First-principles data

When a tetragonal P4mm BaTiO₃(001) ferroelectric capacitor with Cr(001) electrodes under short-circuit boundary conditions (16 cation planes thick, ending in TiO2 below and BaO above, bcc Cr strained to fit the film, abrupt single-domain model, polarized away from the top interface, reached by spontaneous reversal from the opposite polarity, planes counted from the interface that the polarization points away from) is calculated with r2SCAN+rVV10 (remark: not checked against measurements), the DOS at the Fermi level in cation layer 7 is 0.0037 per eV per cation, the DOS at the Fermi level in cation layer 8 is 0.23 per eV per cation, the DOS at the Fermi level in cation layer 9 is 0.0026 per eV per cation, the DOS at the Fermi level in cation layer 10 is 0.18 per eV per cation, the DOS at the Fermi level in cation layer 11 is 0.0022 per eV per cation and the DOS at the Fermi level in cation layer 12 is 0.17 per eV per cation.

When gaseous MoBr (name: molybdenum monobromide) is calculated with G0W0@ωB97X-D3(BJ)//ωB97X-D3(BJ) (remark: not checked against measurements), the binding energy of the occupied level numbered 1 from the HOMO, degenerate sets counted once is 8.2 eV, the binding energy of the occupied level numbered 2 from the HOMO, degenerate sets counted once is 8.2 eV, the binding energy of the occupied level numbered 3 from the HOMO, degenerate sets counted once is 9.0 eV, the binding energy of the occupied level numbered 4 from the HOMO, degenerate sets counted once is 9.9 eV, the binding energy of the occupied level numbered 5 from the HOMO, degenerate sets counted once is 10.6 eV and the binding energy of the occupied level numbered 6 from the HOMO, degenerate sets counted once is 10.8 eV.

We ran DFT-r2SCAN on an In atom (bonded to 6 O; 3.85 Å from the defect) at interstitial H (charge -1; as a hydroxyl; nearest metals Zn at 2.4 Å, Zn at 2.4 Å, Zn at 2.6 Å, Zn at 2.8 Å and In at 2.9 Å) in amorphous InZnO_x (In/Zn = 1/5) (remark: not checked against measurements; a learned potential made the glass; it may ionize in a larger cell; metals trap two of the electrons, and in HSE06 such forms are almost never as stable as charge +1; without the cell's charged background, about 0.2 eV higher per unit of positive charge; with the core hole its sign may differ) and found that its initial-state contribution to the In 1s binding energy shift from the average over In atoms in the defect-free film is -0.39 eV and its initial-state ΔBE(In 1s) vs. the same atom without the defect is 0.03 eV.

When a shorted capacitor of polar (Pca21) ZrO2 (001) between Re(0001) electrodes (8 cation planes thick, hcp Re strained to fit the film, abrupt single-domain model, polarization counted from cubic fluorite) is calculated with PBEsol in Quantum ESPRESSO on r2SCAN+rVV10 geometries (remark: the same calculation in HSE06 missed its lab check; the electrode is strained by up to 6.0%), the electron Schottky barrier height with polarization pointing away from the interface is 1.19 eV, the φBn at the interface where P points from the film into the electrode is 2.02 eV, the p-type Schottky barrier with polarisation pointing away from the interface is 2.69 eV and the hole Schottky barrier height with polarization pointing toward the interface is 1.86 eV.